Calculated properties

Crystal & Space group & System & Theory & Mean NN distance [Å] & Film thickness measured between the outermost atomic centers [Å] & Shortest interatomic distance d$_{min}$ [Å] \\
\hline
V & Im-3m & (110) surface, 10.5 Å film & DFT (PBEsol) & 2.484 & 8.111 & 2.466 \\